## Cu adatom at a close-packed step on Cu(100) with Zn at alternate step-edge sites
transition-state theory on RPBE with r²SCAN+rVV10's prefactor results
remark: the same calculation in r2SCAN+rVV10 missed its lab check on barriers; the added element's arrangement is assumed; the prefactor is assumed, and may be tenfold off
single-path rate of adatom descent at the step via atomic exchange at 25 °C: 7.2e+06 s⁻¹
single-path rate of adatom descent at the step via atomic exchange at 100 °C: 1e+08 s⁻¹
single-path rate of adatom descent at the step via atomic exchange at 250 °C: 2e+09 s⁻¹
single-path rate of adatom descent at the step via atomic exchange at 400 °C: 1.1e+10 s⁻¹

## single Rh adatom at an A-type step on Rh(111) with 50% Ru in the edge row, at every other site
transition-state theory on r²SCAN+rVV10 with PBEsol's prefactor results
remark: this method missed its lab check on barriers; the slab's magnetism may be an artefact; the added element's arrangement is assumed; the prefactor is assumed, and may be tenfold off
single-path rate of adatom descent at the step via atomic exchange at 25 °C: 7.6e+07 s⁻¹
single-path rate of adatom descent at the step via atomic exchange at 100 °C: 6.2e+08 s⁻¹
single-path rate of adatom descent at the step via atomic exchange at 250 °C: 6.8e+09 s⁻¹
single-path rate of adatom descent at the step via atomic exchange at 400 °C: 2.6e+10 s⁻¹